Calculated properties

With DFT (r2SCAN), we obtain for TaAl3 (tantalum trialuminide) (I4/mmm, tetragonal) (D022 structure, under a constant hydrostatic pressure of 4 GPa, in shear on (001) along [010], other stresses relaxed, stress and strain counted from the hydrostatic state) (remark: past the first instability in r2SCAN) a bond distance r_Ta–Al (bond with the largest elongation, shear strain 24.5%) of 3.372 angstrom, a bond distance r_Ta–Al (bond with the largest elongation, shear strain 28%) of 3.470 angstrom, a bond distance r_Ta–Al (bond with the largest elongation, shear strain 30%) of 3.526 angstrom, a bond distance r_Ta–Al (bond with the largest elongation, shear strain 31.5%) of 3.570 angstrom, a bond distance r_Ta–Al (bond with the largest elongation, shear strain 32.4%) of 3.599 angstrom and a bond distance r_Ta–Al (bond with the largest elongation, shear strain 33.2%) of 3.634 angstrom.